DFT results

RuTe2 in C2/m
functional: r²SCAN+rVV10
formation energy: -0.27 eV/atom
experimental value: RuTe2 (pyrite type, Pa-3): formation enthalpy -179 kJ/mol (298 K)

YP5 in P21/m
functional: r2SCAN
formation energy: -0.66 eV/atom

CuAl3P2Se2 in P-4m2
functional: r2SCAN
formation energy: -0.74 eV/atom

NdRh2B2C in I4/mmm
functional: r2SCAN
formation energy: -0.66 eV/atom